Simulation summary

Crystal & Symmetry & System & Method & Computed energy gap [eV] & lab value \\
\hline
β-silicon nitride & P63/m & biaxially strained by -1.2% in the (0001) plane & HSE06@PBE & 5.56 & unstrained Si3N4 (amorphous): band gap = 5.0 eV (approximate value) \\